First-principles data

When the cubic SnNiMn(111) surface (#216) is calculated with r2SCAN meta-GGA, the surface energy is 1.22 J/m². We ran r2SCAN meta-GGA on the rhombohedral FeMn3Si4(11-20) surface (#146) and found that its surface energy is 1.78 J/m². We ran DFT (PBEsol) on the orthorhombic Pt6Cu3SiB3S14(121) surface (#17) (remark: may be polar) and found that its surface energy is 0.88 J/m². We ran r2SCAN meta-GGA on the orthorhombic GaZn2O2N(190) surface (#36) and found that its surface energy is 1.42 J/m².